Calculations on In migration by the interstitial mechanism in zinc-blende AlAs in F-43m (path: the lowest for long-range travel, charge +1) with hybrid DFT (HSE06) (remark: a rival form or path lies close; not checked against measurements) yield a minimum eigenvalue of ΔPij = Pij(saddle) − ⟨Pij(ground state)⟩, averaged over orientations, P being the elastic dipole tensor (positive for expansion) of -4.2 eV, a middle principal value of the elastic dipole difference between the transition state and the orientational average of the ground state, positive for expansion of -3.0 eV and a maximum eigenvalue of the elastic dipole difference P_saddle − ⟨Pgs⟩, with ⟨ ⟩ the average over orientations (positive = expansive) of 4.8 eV.
Calculations on the recoil ejection of F from the surface of hydroxylated α-Al2O3(0001), with 15.3 bridging OH per nm², then modified (added HF: 0.7 per nm²) (kick along the outward normal to the F atom, which has 2 F-Al bonds to the surface and lies 3.22 Å below the highest atom, 1.37 nm² cell at 0 K) with r2SCAN molecular dynamics (remark: not checked against measurements) yield an estimated asymptotic outward kinetic energy of F for an initial recoil energy of 10.11 eV of 0.64 eV and an estimated asymptotic outward kinetic energy of F for an initial recoil energy of 11.15 eV of 1.68 eV.